MACE-MPA-0 (machine-learned potential) run on LuSb2O4Cl (space group P4/mmm) finished: lowest optical phonon at the zone centre (negative if imaginary) = 72.48 cm⁻¹
PET-OMat-S (machine-learned potential) run on AlGa3In4Sb8 (space group P-4m2) finished: lowest optical phonon at the zone centre (negative if imaginary) = 26.70 cm⁻¹
MACE-MPA-0 (machine-learned potential) run on AsSSc2 (space group R-3m) finished: lowest optical phonon at the zone centre (negative if imaginary) = 153.6 cm⁻¹
PET-OMat-S (machine-learned potential) run on TaCr2C (space group Cmmm) finished: lowest optical phonon at the zone centre (negative if imaginary) = 122.6 cm⁻¹